* TmCo₂B₂C (I4/mmm, #139), (112) face, B termination above TmCo₂C: r2SCAN work function 4.1 eV